DFT results

formula; space group; case; functional; remark; result
BaSrCrO4; Pna2_1; -; r²SCAN; -; calculated gap between filled and empty bands at the mesh's k-points, which can be wider than the band gap (0 if under 0.1 eV) 1.38 eV
NiZnSn2; P-3m1; under biaxial strain of -3% in the (0001) plane; LDA; doubtful; energy relative to the unstrained cell 22.68 meV/atom
B2AlP2N; P3m1; -; GGA-PBEsol; -; density of states within about 0.2 eV of the Fermi level 0.258 states/eV per atom
RbAgF3; Pm-3m; uniaxial strain ∥ [111]: -0.5%; SevenNet-0 (machine-learned potential); -; lowest optical phonon at the zone centre (negative if imaginary) 65.82 cm⁻¹